compound & symmetry & system & theory & remark & result \\
\hline
cubic double perovskite strontium aluminum tantalate & - & - & AM05 & - & theoretical band gap E$_{g}$ 3.63 eV \\
Mo2Ru3 & P3m1 & +0.75% uniaxial strain along [0001] & r²SCAN & - & average DOS within approximately ±0.2 eV of the Fermi level 0.889 states/eV per atom; strain energy E$_{s}$ 1.117 meV/atom; longitudinal stress in uniaxial tension (+) or compression (−) 3.370 GPa \\
orthorhombic InAl$_{4}$AsSb$_{4}$ & #44 & - & PBEsol & - & directional harmonic mean hole mass ⟨1/m$_{h}$*⟩⁻¹ 0.155 m0 \\
trigonal Li$_{2}$WF$_{6}$ & #149 & - & MACE-MPA-0 (machine-learned potential) & doubtful: it relaxed to a cell whose proportions differ from the given one's by over 8% & single-crystal elastic constant C44 9.51 GPa; Poisson's ratio (Voigt–Reuss–Hill average) 0.337; isotropic aggregate V$_{P}$ 2.992 km/s; v$_{t}$ (polycrystal) 1.485 km/s; Debye temperature from elastic constants 216.7 K \\
Hf$_{2}$CS MAX phase & #194 & ε$_{biax}$ = -3% in the (0001) plane, all other strains zero & PBEsol & - & average DOS within approximately ±0.2 eV of the Fermi level 0.159 states/eV per atom; strain energy E$_{s}$ 40.20 meV/atom; average of the two in-plane principal stresses (tension taken as positive) -15.34 GPa \\
trigonal Cd$_{2}$ZnS$_{2}$Se & #156 & under 4.5 GPa pressure & PBEsol & - & directional harmonic mean hole mass ⟨1/m$_{h}$*⟩⁻¹ 0.271 m0 \\
tetragonal Co$_{4}$ZnIn$_{3}$ & #123 & - & r²SCAN & - & compression modulus 160 GPa \\
cubic carbon diselenide (CSe$_{2}$) & #205 & - & optB88-vdW & doubtful & CBM effective mass 2.12 m0 \\
Sc2Pt8As & P4/mmm & - & LDA & doubtful: it includes the strain energy of another functional's geometry & heat of formation -0.86 eV/atom \\
SrO & Pm-3m & at 15 GPa & LDA & - & directional harmonic mean hole mass ⟨1/m$_{h}$*⟩⁻¹ 0.730 m0 \\
tetragonal SrCrO$_{2}$ & #123 & - & SCAN & - & largest local spin magnetic moment μ$_{spin}$ 3.091 μB \\
trigonal MoSn$_{3}$Te$_{8}$ & #156 & - & r2SCAN+rVV10 & doubtful: it relaxed to a cell whose proportions differ from the given one's by over 8% & volume 30.8 A^3/atom \\